Calculated properties

PbLiNaGeCl6 (space group R3, No. 146)
functional: PBEsol
average ε_∞: 3.900
n_avg (long-wavelength limit, mean over directions): 1.975
optical anisotropy Δn (n_e − n_o): 0.001

Cd2ZnPbSSe3 (space group Pm, No. 6)
functional: PBEsol
average ε_∞: 8.065
n_avg (long-wavelength limit, mean over directions): 2.840

Mg2BrI3 (space group Pm, No. 6)
functional: LDA
average ε_∞: 3.981
n_avg (long-wavelength limit, mean over directions): 1.995
lowest zone-center optical phonon frequency (negative if imaginary): 66.65 cm^-1

Al2SiO5 (space group Cmcm, No. 63)
functional: PBEsol
average ε_∞: 3.146
n_avg (long-wavelength limit, mean over directions): 1.774
measured: Al2SiO5 (sillimanite, Pnma): refractive index = 1.66 (at 589 nm)

GaAl5P5As (space group P1, No. 1)
functional: PBEsol
average ε_∞: 8.886
n_avg (long-wavelength limit, mean over directions): 2.981

ZnAuCsTe2 (space group Cmme, No. 67)
functional: AK13
average ε_∞: 5.101
n_avg (long-wavelength limit, mean over directions): 2.259

yttrium fluoroselenide (YSeF) (space group P4/nmm, No. 129)
functional: EV93
remark: doubtful
average ε_∞: 6.586
n_avg (long-wavelength limit, mean over directions): 2.566

NiNa2Se2 (space group Cmc21, No. 36)
functional: PBEsol
remark: doubtful
average ε_∞: 9.663
n_avg (long-wavelength limit, mean over directions): 3.108

Ge4SSe3 (space group Cmc21, No. 36)
functional: HLE16
average ε_∞: 11.57
n_avg (long-wavelength limit, mean over directions): 3.402

PtCs2IClBr2 (space group Pm, No. 6)
functional: r2SCAN+D3(BJ)
average ε_∞: 2.962
n_avg (long-wavelength limit, mean over directions): 1.721

ZnBeTe2 (space group Cm, No. 8)
functional: PBEsol
average ε_∞: 8.221
n_avg (long-wavelength limit, mean over directions): 2.867

Rb4NaAgLi2Te4 (space group I-42m)
functional: PBEsol
average ε_∞: 5.004
n_avg (long-wavelength limit, mean over directions): 2.237